Simulation summary

Within RPBE, a (1 0 0)-oriented surface of Sc2CO (I41/amd) (remark: on (100), N next to Sc, H to C) is found to have an energy of NH3's fragments side by side in RPBE of -0.56 eV.